Formula & Theory & Remark & Result \\
\hline
amorphous Si50Ta50 oxide & r2SCAN+rVV10 & a learned potential made the glass & density 4.958 g/cm³; Young's modulus 76.5 GPa; mean coordination of the cations 4.72; mean bond length 1.805 Å; formation energy -2.98 eV/atom \\
melt-quenched amorphous Ge0.24As0.41Te0.27Se0.08 & r2SCAN with HSE06's shift & a learned potential made the glass & refractive index at 1550 nm 4.079 \\
amorphous Y50Hf32Al18 oxide & r2SCAN with HSE06's shift & a learned potential made the glass & calculated Tauc gap 5.49 eV; refractive index at 633 nm 1.963 \\
amorphous In66Al22Zn12 oxide & r2SCAN with HSE06's shift & a learned potential made the glass & refractive index at 633 nm 2.023 \\
amorphous As20Ge17Te63 & r2SCAN with HSE06's shift & a learned potential made the glass & refractive index at 1550 nm 4.238 \\
melt-quenched amorphous Ge0.32Sb0.3S0.38 & r2SCAN+rVV10 & a learned potential made the glass & density 4.489 g/cm³; Young's modulus 34.9 GPa; mean coordination 2.98; mean bond length 2.514 Å; formation energy -0.0815 eV/atom \\
melt-quenched amorphous ZrSrOxNy (Zr:Sr = 73:27, O:N = 73:27) & r2SCAN meta-GGA & a learned potential made the glass & static dielectric constant 22.2 \\
melt-quenched amorphous Hf0.51Zr0.29Lu0.12Ti0.08O1.94 & r2SCAN+rVV10 & a learned potential made the glass & density 7.863 g/cm³; Young's modulus 144 GPa; mean coordination of the cations 6.37; mean bond length 2.119 Å; formation energy -3.68 eV/atom \\